According to DFT-LDA, tetragonal TiPt₅P (P4/mmm) has a density of states within about 0.2 eV of the Fermi level of 0.621 states/eV per atom.
At the MVS level, monoclinic Sr₂N₂H (C2/c) shows a density of states within about 0.2 eV of the Fermi level of 0.349 states/eV per atom.
At the HSE06 hybrid DFT level, TiGaB (P-6m2) shows a density of states within about 0.2 eV of the Fermi level of 0.104 states/eV per atom, a shear modulus (Hill average) of 104.6 GPa, a Young's modulus (Hill average) of 260.8 GPa, an elastic constant C11 of 331.6 GPa, an elastic constant C12 of 174.7 GPa and an elastic constant C13 of 74.43 GPa.
At the TASK level, CaNi3In2 (P6/mmm) shows a density of states within about 0.2 eV of the Fermi level of 0.381 states/eV per atom.
At the SCAN level, rhombohedral Sc₂PO (R-3m) shows a density of states within about 0.2 eV of the Fermi level of 0.340 states/eV per atom and a mean Fermi velocity of 5.660 10⁵ m/s.
According to r2SCAN meta-GGA, tetragonal Mo₂Ag₂Cu (I4mm) (+1.6% uniaxial strain along [001]) has a density of states within about 0.2 eV of the Fermi level of 0.674 states/eV per atom, an energy relative to the unstrained cell of 1.321 meV/atom and a uniaxial stress, positive in tension of 1.816 GPa.
At the r2SCAN+D3(BJ) level, rhombohedral Sr₂PdPt (R3m) shows a density of states within about 0.2 eV of the Fermi level of 0.660 states/eV per atom and a mean Fermi velocity of 2.338 10⁵ m/s.
According to mBEEF, cubic RbRaF₆ (Pm-3) (+1% uniaxial strain along [001]) has a density of states within about 0.2 eV of the Fermi level of 1.400 states/eV per atom.